Calculated properties

PBEsol+DMFT predicts that orthorhombic Hf2TiSi6 (C222) has a largest lasting moment of a d shell in the paramagnet of 0.100 μB, a largest instantaneous moment of a d shell of 1.621 μB and a mass enhancement of the quasiparticles of 1.039.

PBEsol+DMFT predicts that trigonal CsPdO6Br (P312) has a largest lasting moment of a d shell in the paramagnet of 0.000 μB and a largest instantaneous moment of a d shell of 1.123 μB.

PBEsol+DMFT predicts that Ti2GaN (P63/mmc) has a largest lasting moment of a d shell in the paramagnet of 0.087 μB, a largest instantaneous moment of a d shell of 1.547 μB and a mass enhancement of the quasiparticles of 1.169.

PBEsol+DMFT predicts that C38-type MnAlGe (uniaxially strained by +1% along [001]) has a largest lasting moment of a d shell in the paramagnet of 2.159 μB and a largest instantaneous moment of a d shell of 2.719 μB.

PBEsol+DMFT predicts that monoclinic La3Fe6Si2Ge (C2/m) has a largest lasting moment of a d shell in the paramagnet of 1.213 μB, a largest instantaneous moment of a d shell of 2.052 μB and a mass enhancement of the quasiparticles of 2.996.

PBEsol+DMFT gives tetragonal HfNi2Cu (P4/mmm) a largest lasting moment of a d shell in the paramagnet of 0.037 μB, a largest instantaneous moment of a d shell of 1.016 μB and a mass enhancement of the quasiparticles of 1.166.

PBEsol+DMFT gives orthorhombic VPd (Pmma) a largest lasting moment of a d shell in the paramagnet of 0.790 μB, a largest instantaneous moment of a d shell of 2.122 μB and a mass enhancement of the quasiparticles of 1.713.

PBEsol+DMFT predicts that orthorhombic NbWIr2 (Pmmm) has a largest lasting moment of a d shell in the paramagnet of 0.077 μB, a largest instantaneous moment of a d shell of 1.701 μB and a mass enhancement of the quasiparticles of 1.026.

PBEsol+DMFT gives tetragonal TiCu2Ni2 (I4/mmm) (using the TiCu2Al2 cell parameters) a largest lasting moment of a d shell in the paramagnet of 0.567 μB, a largest instantaneous moment of a d shell of 1.728 μB and a mass enhancement of the quasiparticles of 1.952.

PBEsol+DMFT gives tetragonal ScZrNiZn (P4mm) a largest lasting moment of a d shell in the paramagnet of 0.075 μB, a largest instantaneous moment of a d shell of 1.036 μB and a mass enhancement of the quasiparticles of 1.091.

PBEsol+DMFT gives trigonal ordered Hf0.5Ti0.5SeTe (P3m1) a largest lasting moment of a d shell in the paramagnet of 0.090 μB, a largest instantaneous moment of a d shell of 1.494 μB and a mass enhancement of the quasiparticles of 1.111.

PBEsol+DMFT predicts that orthorhombic Na2PdS2 (Immm) has a largest lasting moment of a d shell in the paramagnet of 0.000 μB and a largest instantaneous moment of a d shell of 0.788 μB.

PBEsol+DMFT gives tetragonal Mn2P (I4/mcm) (+2.4% shear deformation between [001] and [110]) a largest lasting moment of a d shell in the paramagnet of 0.760 μB, a largest instantaneous moment of a d shell of 2.081 μB and a mass enhancement of the quasiparticles of 1.880.

PBEsol+DMFT predicts that tetragonal NbIn3 (I4/mmm) has a largest lasting moment of a d shell in the paramagnet of 0.103 μB, a largest instantaneous moment of a d shell of 1.770 μB and a mass enhancement of the quasiparticles of 1.131.

PBEsol+DMFT predicts that orthorhombic Nb3In (Cmmm) has a largest lasting moment of a d shell in the paramagnet of 0.120 μB, a largest instantaneous moment of a d shell of 1.750 μB and a mass enhancement of the quasiparticles of 1.115.

PBEsol+DMFT gives rhombohedral KRhSe2 (R3m) a largest lasting moment of a d shell in the paramagnet of 0.000 μB and a largest instantaneous moment of a d shell of 1.168 μB.